Relaxed structures from a DFT study of MoO2Cl2 adsorbed on bare tetragonal SrTiO3(001), TiO2-ended

They can include metastable forms and reference structures, such as a clean host or a free molecule. Learned potentials proposed many of the starting structures, and made any amorphous part.

A slab (Cl2MoO66Sr16Ti24), relaxed in r2SCAN+rVV10 with the first 40 atoms held:
109
Lattice="11.0046 0 0 0 11.0046 0 0 0 29" pbc="T T F"
O 1.368 1.44 5.019
O 4.113 1.425 5.011
O 6.871 1.44 5.019
O 9.615 1.425 5.011
O 1.376 4.192 5.007
O 4.133 4.176 5
O 6.878 4.192 5.007
O 9.636 4.176 5
O 1.368 6.943 5.019
O 4.113 6.928 5.011
O 6.871 6.943 5.019
O 9.615 6.928 5.011
O 1.376 9.694 5.007
O 4.133 9.679 5
O 6.878 9.694 5.007
O 9.636 9.679 5
Ti 2.747 2.672 5.094
Ti 8.249 2.672 5.094
Ti 5.495 5.42 5.092
Ti 10.997 5.42 5.092
Ti 2.747 8.175 5.094
Ti 8.249 8.175 5.094
Ti 5.495 10.922 5.092
Ti 10.997 10.922 5.092
Sr -0.001 2.709 6.84
Sr 5.502 2.709 6.84
Sr 2.739 5.46 6.839
Sr 8.241 5.46 6.839
Sr -0.001 8.211 6.84
Sr 5.502 8.211 6.84
Sr 2.739 10.963 6.839
Sr 8.241 10.963 6.839
O 5.492 0.015 6.94
O 10.994 0.015 6.94
O 2.755 2.787 6.94
O 8.258 2.787 6.94
O 5.492 5.518 6.94
O 10.994 5.518 6.94
O 2.755 8.29 6.94
O 8.258 8.29 6.94
O 1.413 1.346 8.846
O 6.944 1.36 8.832
O 4.173 1.447 8.902
Ti 2.72 2.689 8.933
Ti 8.249 2.691 8.874
O 1.328 4.102 8.885
O 6.823 4.11 8.862
O 9.584 4.199 8.91
Ti 5.497 5.442 8.877
Ti 10.996 5.463 8.87
O 1.423 6.841 8.873
O 6.924 6.845 8.86
O 9.684 6.943 8.897
Ti 2.738 8.22 8.935
Ti 8.227 8.225 8.865
O 1.32 9.593 8.858
O 6.849 9.581 8.86
O 4.075 9.679 8.935
O 9.575 9.694 8.939
Ti 5.484 10.969 8.946
O 9.674 1.453 8.957
O 4.077 4.201 8.963
O 4.162 6.949 8.983
Ti 0.004 10.944 8.963
O 5.631 0.033 10.777
O 8.176 2.819 10.84
O 0.034 5.51 10.842
Sr 8.278 5.505 10.842
O 8.229 8.209 10.836
Sr 10.971 8.201 10.843
Sr 2.778 0.018 10.869
O 2.648 2.681 10.863
Sr 5.472 2.689 10.874
Sr 11.002 2.776 10.872
Sr 2.715 5.462 10.884
O 5.594 5.508 10.866
O 2.58 8.326 10.908
Sr 5.518 8.299 10.861
O 0.095 10.984 10.886
Sr 8.18 10.999 10.868
O 4.179 9.632 12.482
O 4.188 1.367 12.585
O 9.661 1.469 12.706
Ti 8.125 2.758 12.673
O 1.382 4.018 12.743
O 4.121 4.12 12.712
O 9.643 4.149 12.73
Ti 5.629 5.53 12.672
Ti 10.899 5.493 12.688
O 9.662 6.85 12.743
Ti 8.216 8.301 12.668
O 6.966 9.606 12.73
O 9.729 9.561 12.681
O 6.946 1.398 12.751
Ti 2.837 2.883 12.814
O 4.169 6.846 12.774
O 1.411 6.911 12.781
O 6.9 6.863 12.801
Ti 2.85 8.062 12.792
Ti 10.751 0.097 12.854
O 6.864 4.14 12.856
Ti 5.361 10.988 12.879
O 1.568 0.708 12.968
O 2.276 9.226 14.239
O 0.089 10.824 14.804
Mo 1.868 10.859 14.896
Cl 5.004 10.861 15.14
Cl 2.583 2.272 15.168
O 2.149 10.768 16.549

A slab (Cl2MoO66Sr16Ti24), relaxed in r2SCAN+rVV10 with the first 40 atoms held:
109
Lattice="11.0046 0 0 0 11.0046 0 0 0 29" pbc="T T F"
O 1.368 1.44 5.019
O 4.113 1.425 5.011
O 6.871 1.44 5.019
O 9.615 1.425 5.011
O 1.376 4.192 5.007
O 4.133 4.176 5
O 6.878 4.192 5.007
O 9.636 4.176 5
O 1.368 6.943 5.019
O 4.113 6.928 5.011
O 6.871 6.943 5.019
O 9.615 6.928 5.011
O 1.376 9.694 5.007
O 4.133 9.679 5
O 6.878 9.694 5.007
O 9.636 9.679 5
Ti 2.747 2.672 5.094
Ti 8.249 2.672 5.094
Ti 5.495 5.42 5.092
Ti 10.997 5.42 5.092
Ti 2.747 8.175 5.094
Ti 8.249 8.175 5.094
Ti 5.495 10.922 5.092
Ti 10.997 10.922 5.092
Sr -0.001 2.709 6.84
Sr 5.502 2.709 6.84
Sr 2.739 5.46 6.839
Sr 8.241 5.46 6.839
Sr -0.001 8.211 6.84
Sr 5.502 8.211 6.84
Sr 2.739 10.963 6.839
Sr 8.241 10.963 6.839
O 5.492 0.015 6.94
O 10.994 0.015 6.94
O 2.755 2.787 6.94
O 8.258 2.787 6.94
O 5.492 5.518 6.94
O 10.994 5.518 6.94
O 2.755 8.29 6.94
O 8.258 8.29 6.94
O 4.236 1.508 8.834
O 9.73 7.011 8.826
O 1.467 1.306 8.892
O 6.982 1.308 8.889
O 9.73 1.5 8.873
Ti 8.242 2.671 8.886
O 6.781 4.06 8.92
O 4.026 4.26 8.915
O 9.533 4.256 8.886
Ti 5.471 5.429 8.887
Ti 10.976 5.436 8.883
O 1.468 6.812 8.873
O 6.974 6.816 8.861
O 4.22 7.004 8.873
Ti 2.744 8.185 8.884
Ti 8.254 8.174 8.879
O 1.279 9.563 8.906
O 4.023 9.75 8.921
O 9.531 9.754 8.906
Ti 10.988 10.941 8.886
Ti 2.761 2.662 8.958
O 1.28 4.069 8.982
O 6.785 9.572 8.988
Ti 5.463 10.948 8.957
O 10.995 0.022 10.846
O 8.311 2.759 10.833
O 5.519 5.578 10.832
O 10.915 5.617 10.839
O 2.746 8.224 10.844
O 8.342 8.154 10.843
O 5.405 0.134 10.881
O 2.861 2.645 10.88
Sr 5.468 2.715 10.948
Sr 10.962 2.711 10.906
Sr 8.19 5.437 10.878
Sr 2.722 5.484 10.892
Sr 5.469 8.203 10.901
Sr 10.996 8.253 10.894
Sr 8.233 10.981 10.891
Sr 2.727 10.977 10.957
O 1.35 4.161 12.617
O 6.925 9.6 12.607
O 1.433 1.393 12.744
O 6.934 1.382 12.684
Ti 8.16 2.724 12.683
O 4.159 4.146 12.665
O 6.909 4.121 12.716
Ti 5.406 5.485 12.682
Ti 10.885 5.51 12.67
Ti 8.254 8.134 12.672
Ti 2.656 8.218 12.691
O 4.176 9.648 12.7
Ti 10.902 10.988 12.694
O 9.685 1.391 12.793
Ti 2.536 2.841 12.834
O 9.662 4.168 12.764
O 1.416 6.875 12.773
O 4.176 6.886 12.793
O 6.938 6.887 12.783
O 1.422 9.629 12.766
O 9.654 9.649 12.753
Ti 5.586 10.789 12.819
O 9.679 6.921 12.882
O 4.255 1.399 13.306
O 2.832 2.927 14.81
Mo 4.241 1.892 15.102
Cl 5.782 10.833 15.239
O 5.498 2.94 15.467
Cl 3.388 0.948 17.003

A slab (Cl2MoO66Sr16Ti24), relaxed in r2SCAN+rVV10 with the first 40 atoms held:
109
Lattice="11.0046 0 0 0 11.0046 0 0 0 29" pbc="T T F"
O 1.368 1.44 5.019
O 4.113 1.425 5.011
O 6.871 1.44 5.019
O 9.615 1.425 5.011
O 1.376 4.192 5.007
O 4.133 4.176 5
O 6.878 4.192 5.007
O 9.636 4.176 5
O 1.368 6.943 5.019
O 4.113 6.928 5.011
O 6.871 6.943 5.019
O 9.615 6.928 5.011
O 1.376 9.694 5.007
O 4.133 9.679 5
O 6.878 9.694 5.007
O 9.636 9.679 5
Ti 2.747 2.672 5.094
Ti 8.249 2.672 5.094
Ti 5.495 5.42 5.092
Ti 10.997 5.42 5.092
Ti 2.747 8.175 5.094
Ti 8.249 8.175 5.094
Ti 5.495 10.922 5.092
Ti 10.997 10.922 5.092
Sr -0.001 2.709 6.84
Sr 5.502 2.709 6.84
Sr 2.739 5.46 6.839
Sr 8.241 5.46 6.839
Sr -0.001 8.211 6.84
Sr 5.502 8.211 6.84
Sr 2.739 10.963 6.839
Sr 8.241 10.963 6.839
O 5.492 0.015 6.94
O 10.994 0.015 6.94
O 2.755 2.787 6.94
O 8.258 2.787 6.94
O 5.492 5.518 6.94
O 10.994 5.518 6.94
O 2.755 8.29 6.94
O 8.258 8.29 6.94
O 4.24 1.513 8.836
O 9.735 7.016 8.821
O 1.471 1.303 8.9
O 6.986 1.304 8.894
O 9.732 1.505 8.875
Ti 8.244 2.671 8.884
O 6.774 4.055 8.913
O 4.019 4.267 8.903
O 9.527 4.262 8.885
Ti 5.472 5.426 8.884
Ti 10.976 5.436 8.883
O 1.474 6.809 8.878
O 6.977 6.811 8.871
O 4.226 7.008 8.879
Ti 2.747 8.187 8.886
Ti 8.258 8.173 8.879
O 1.272 9.558 8.907
O 4.017 9.755 8.914
O 9.524 9.758 8.899
Ti 10.989 10.939 8.887
Ti 2.763 2.663 8.957
O 1.274 4.067 8.982
O 6.779 9.566 8.991
Ti 5.462 10.945 8.961
O 10.979 0.014 10.843
O 8.303 2.772 10.833
O 5.511 5.545 10.839
O 10.91 5.621 10.839
O 2.753 8.229 10.846
O 8.355 8.152 10.843
O 5.396 0.125 10.882
O 2.874 2.663 10.877
Sr 5.472 2.714 10.941
Sr 10.962 2.712 10.907
Sr 8.189 5.434 10.883
Sr 2.725 5.49 10.889
Sr 5.472 8.196 10.905
Sr 11 8.255 10.894
Sr 8.236 10.979 10.887
Sr 2.735 10.986 10.969
O 1.361 4.181 12.615
O 6.937 9.6 12.594
O 1.41 1.413 12.702
O 6.909 1.39 12.668
Ti 8.16 2.717 12.68
O 4.168 4.112 12.707
Ti 5.405 5.478 12.687
Ti 10.884 5.511 12.67
Ti 8.258 8.133 12.67
Ti 2.656 8.226 12.694
O 4.195 9.619 12.714
Ti 10.905 10.991 12.692
O 9.666 1.384 12.791
Ti 2.539 2.859 12.828
O 6.915 4.121 12.753
O 9.67 4.163 12.761
O 1.411 6.887 12.77
O 4.168 6.861 12.789
O 6.932 6.888 12.771
O 1.43 9.641 12.756
O 9.662 9.643 12.758
Ti 5.596 10.779 12.827
O 9.673 6.915 12.891
O 4.179 1.319 13.316
O 2.711 2.818 14.821
Mo 3.868 1.512 15.133
Cl 5.893 10.872 15.224
O 2.93 0.285 15.781
Cl 5.104 2.633 16.694

A slab (Cl2MoO66Sr16Ti24), relaxed in r2SCAN+rVV10 with the first 40 atoms held:
109
Lattice="11.0046 0 0 0 11.0046 0 0 0 29" pbc="T T F"
O 1.368 1.44 5.019
O 4.113 1.425 5.011
O 6.871 1.44 5.019
O 9.615 1.425 5.011
O 1.376 4.192 5.007
O 4.133 4.176 5
O 6.878 4.192 5.007
O 9.636 4.176 5
O 1.368 6.943 5.019
O 4.113 6.928 5.011
O 6.871 6.943 5.019
O 9.615 6.928 5.011
O 1.376 9.694 5.007
O 4.133 9.679 5
O 6.878 9.694 5.007
O 9.636 9.679 5
Ti 2.747 2.672 5.094
Ti 8.249 2.672 5.094
Ti 5.495 5.42 5.092
Ti 10.997 5.42 5.092
Ti 2.747 8.175 5.094
Ti 8.249 8.175 5.094
Ti 5.495 10.922 5.092
Ti 10.997 10.922 5.092
Sr -0.001 2.709 6.84
Sr 5.502 2.709 6.84
Sr 2.739 5.46 6.839
Sr 8.241 5.46 6.839
Sr -0.001 8.211 6.84
Sr 5.502 8.211 6.84
Sr 2.739 10.963 6.839
Sr 8.241 10.963 6.839
O 5.492 0.015 6.94
O 10.994 0.015 6.94
O 2.755 2.787 6.94
O 8.258 2.787 6.94
O 5.492 5.518 6.94
O 10.994 5.518 6.94
O 2.755 8.29 6.94
O 8.258 8.29 6.94
O 4.2 1.484 8.833
O 9.711 6.962 8.845
O 9.527 9.707 8.842
O 1.436 1.337 8.925
O 6.951 1.338 8.88
O 9.685 1.485 8.856
Ti 2.766 2.686 8.937
Ti 8.239 2.694 8.864
O 6.801 4.09 8.913
O 4.044 4.231 8.909
O 9.559 4.229 8.903
Ti 5.465 5.469 8.876
Ti 10.993 5.452 8.878
O 1.448 6.823 8.936
O 6.941 6.832 8.892
O 4.213 6.969 8.861
Ti 8.27 8.201 8.875
O 1.305 9.577 8.925
O 4.058 9.727 8.89
Ti 5.475 10.957 8.949
Ti 10.985 10.95 8.926
O 1.308 4.079 8.973
Ti 2.752 8.21 8.964
O 6.806 9.584 8.993
Sr 10.956 2.73 10.848
O 8.258 2.758 10.841
O 8.36 8.138 10.834
Sr 8.285 10.992 10.842
O 10.843 10.973 10.784
O 5.414 0.13 10.863
O 2.912 2.656 10.913
Sr 5.504 2.795 10.855
Sr 2.745 5.54 10.944
O 5.457 5.524 10.858
Sr 8.199 5.483 10.86
O 10.954 5.531 10.877
Sr 5.463 8.214 10.867
Sr 0.02 8.27 10.882
O 2.863 8.254 10.864
Sr 2.706 10.956 10.866
O 1.257 1.381 12.453
O 1.345 9.609 12.524
O 6.872 9.55 12.546
O 6.775 1.442 12.739
Ti 8.17 2.795 12.671
O 6.912 4.129 12.739
Ti 10.897 5.46 12.691
Ti 5.484 5.621 12.709
Ti 8.377 8.213 12.663
Ti 10.968 0.138 12.763
O 9.548 1.32 12.761
Ti 2.674 2.876 12.801
O 4.141 3.998 12.805
O 1.381 4.143 12.792
O 9.658 4.084 12.776
O 6.855 6.845 12.761
O 1.353 6.893 12.8
O 4.134 6.89 12.8
O 9.575 9.553 12.76
Ti 5.75 10.885 12.792
O 9.614 6.809 12.865
Ti 2.542 8.249 12.909
O 4.032 10.19 12.892
O 3.214 1.466 14.077
O 2.788 8.992 14.699
Mo 3.153 10.782 14.865
Cl 0.634 0.06 15.086
Cl 5.654 10.77 15.211
O 3.183 0.028 16.517

A slab (Cl2MoO66Sr16Ti24), relaxed in r2SCAN+rVV10 with the first 40 atoms held:
109
Lattice="11.0046 0 0 0 11.0046 0 0 0 29" pbc="T T F"
O 1.368 1.44 5.019
O 4.113 1.425 5.011
O 6.871 1.44 5.019
O 9.615 1.425 5.011
O 1.376 4.192 5.007
O 4.133 4.176 5
O 6.878 4.192 5.007
O 9.636 4.176 5
O 1.368 6.943 5.019
O 4.113 6.928 5.011
O 6.871 6.943 5.019
O 9.615 6.928 5.011
O 1.376 9.694 5.007
O 4.133 9.679 5
O 6.878 9.694 5.007
O 9.636 9.679 5
Ti 2.747 2.672 5.094
Ti 8.249 2.672 5.094
Ti 5.495 5.42 5.092
Ti 10.997 5.42 5.092
Ti 2.747 8.175 5.094
Ti 8.249 8.175 5.094
Ti 5.495 10.922 5.092
Ti 10.997 10.922 5.092
Sr -0.001 2.709 6.84
Sr 5.502 2.709 6.84
Sr 2.739 5.46 6.839
Sr 8.241 5.46 6.839
Sr -0.001 8.211 6.84
Sr 5.502 8.211 6.84
Sr 2.739 10.963 6.839
Sr 8.241 10.963 6.839
O 5.492 0.015 6.94
O 10.994 0.015 6.94
O 2.755 2.787 6.94
O 8.258 2.787 6.94
O 5.492 5.518 6.94
O 10.994 5.518 6.94
O 2.755 8.29 6.94
O 8.258 8.29 6.94
O 4.206 1.475 8.828
O 4.202 6.948 8.849
O 9.693 6.98 8.841
O 1.434 1.337 8.917
O 6.956 1.338 8.942
O 9.692 1.481 8.872
Ti 8.249 2.688 8.859
O 6.809 4.08 8.92
O 4.057 4.229 8.878
O 9.546 4.226 8.865
Ti 5.464 5.461 8.855
Ti 10.977 5.456 8.871
O 6.944 6.84 8.89
Ti 2.761 8.225 8.945
Ti 8.258 8.219 8.862
O 1.306 9.576 8.945
O 4.047 9.702 8.861
O 9.541 9.718 8.902
Ti 2.774 2.672 8.955
O 1.295 4.1 9
O 1.43 6.832 8.961
O 6.822 9.575 8.969
Ti 5.464 10.948 9.014
Ti 10.992 10.957 8.959
O 10.93 0.024 10.845
Sr 5.499 2.719 10.835
Sr 2.746 5.459 10.803
O 5.499 5.544 10.828
Sr 8.164 5.481 10.786
Sr 5.506 8.218 10.848
O 5.363 0.024 10.86
O 2.922 2.7 10.856
Sr 10.989 2.664 10.867
O 8.314 2.784 10.864
O 10.791 5.561 10.854
O 2.921 8.243 10.861
O 8.322 8.198 10.87
Sr 10.993 8.312 10.887
Sr 2.728 10.996 10.88
Sr 8.236 10.974 10.899
O 1.549 9.618 12.542
O 1.478 1.426 12.597
O 1.306 4.181 12.592
O 6.799 1.444 12.708
Ti 8.244 2.828 12.677
O 4.176 4.103 12.669
O 6.904 4.141 12.727
Ti 5.419 5.449 12.659
Ti 10.818 5.504 12.65
O 1.317 6.803 12.694
Ti 8.221 8.139 12.69
O 6.816 9.586 12.686
O 9.604 1.375 12.814
Ti 2.507 2.914 12.844
O 4.173 6.91 12.765
O 6.911 6.884 12.751
Ti 2.587 8.009 12.806
O 9.643 9.636 12.79
O 9.616 4.115 12.855
O 9.626 6.892 12.906
Ti 10.864 11 12.892
Ti 5.86 0.004 13.231
O 3.929 0.013 13.302
Mo 2.52 10.502 14.533
O 2.828 8.716 14.579
O 0.732 10.891 14.612
Cl 2.881 2.699 15.063
Cl 6.284 10.976 15.41
O 3.049 10.895 16.065

A slab (Cl2MoO66Sr16Ti24), relaxed in r2SCAN+rVV10 with the first 40 atoms held:
109
Lattice="11.0046 0 0 0 11.0046 0 0 0 29" pbc="T T F"
O 1.368 1.44 5.019
O 4.113 1.425 5.011
O 6.871 1.44 5.019
O 9.615 1.425 5.011
O 1.376 4.192 5.007
O 4.133 4.176 5
O 6.878 4.192 5.007
O 9.636 4.176 5
O 1.368 6.943 5.019
O 4.113 6.928 5.011
O 6.871 6.943 5.019
O 9.615 6.928 5.011
O 1.376 9.694 5.007
O 4.133 9.679 5
O 6.878 9.694 5.007
O 9.636 9.679 5
Ti 2.747 2.672 5.094
Ti 8.249 2.672 5.094
Ti 5.495 5.42 5.092
Ti 10.997 5.42 5.092
Ti 2.747 8.175 5.094
Ti 8.249 8.175 5.094
Ti 5.495 10.922 5.092
Ti 10.997 10.922 5.092
Sr -0.001 2.709 6.84
Sr 5.502 2.709 6.84
Sr 2.739 5.46 6.839
Sr 8.241 5.46 6.839
Sr -0.001 8.211 6.84
Sr 5.502 8.211 6.84
Sr 2.739 10.963 6.839
Sr 8.241 10.963 6.839
O 5.492 0.015 6.94
O 10.994 0.015 6.94
O 2.755 2.787 6.94
O 8.258 2.787 6.94
O 5.492 5.518 6.94
O 10.994 5.518 6.94
O 2.755 8.29 6.94
O 8.258 8.29 6.94
O 4.24 1.513 8.836
O 9.735 7.016 8.821
O 1.471 1.303 8.9
O 6.986 1.304 8.894
O 9.732 1.506 8.875
Ti 8.244 2.671 8.884
O 6.774 4.055 8.913
O 4.019 4.267 8.903
O 9.527 4.262 8.885
Ti 5.472 5.426 8.884
Ti 10.976 5.435 8.883
O 1.474 6.809 8.878
O 6.977 6.811 8.871
O 4.226 7.008 8.879
Ti 2.747 8.187 8.886
Ti 8.258 8.173 8.879
O 1.272 9.558 8.907
O 4.016 9.755 8.914
O 9.524 9.759 8.899
Ti 10.989 10.939 8.887
Ti 2.764 2.663 8.957
O 1.274 4.067 8.982
O 6.779 9.566 8.991
Ti 5.462 10.945 8.961
O 10.98 0.014 10.843
O 8.303 2.772 10.833
O 5.511 5.545 10.839
O 10.91 5.621 10.839
O 2.753 8.229 10.846
O 8.355 8.152 10.843
O 5.396 0.125 10.882
O 2.874 2.663 10.877
Sr 5.472 2.714 10.941
Sr 10.963 2.712 10.907
Sr 8.189 5.434 10.883
Sr 2.726 5.49 10.889
Sr 5.472 8.196 10.905
Sr 11 8.255 10.894
Sr 8.236 10.979 10.887
Sr 2.735 10.986 10.969
O 1.361 4.181 12.614
O 6.937 9.6 12.595
O 1.41 1.413 12.702
O 6.909 1.391 12.668
Ti 8.16 2.717 12.68
O 4.169 4.112 12.706
Ti 5.405 5.478 12.687
Ti 10.883 5.512 12.67
Ti 8.258 8.133 12.67
Ti 2.656 8.226 12.694
O 4.195 9.619 12.715
Ti 10.905 10.991 12.692
O 9.666 1.384 12.791
Ti 2.539 2.859 12.828
O 6.915 4.121 12.753
O 9.67 4.163 12.761
O 1.411 6.888 12.77
O 4.168 6.861 12.789
O 6.932 6.888 12.771
O 1.43 9.641 12.756
O 9.662 9.643 12.758
Ti 5.596 10.779 12.827
O 9.673 6.915 12.892
O 4.179 1.319 13.316
O 2.712 2.819 14.82
Mo 3.87 1.515 15.133
Cl 5.894 10.873 15.224
O 2.933 0.288 15.784
Cl 5.108 2.638 16.689
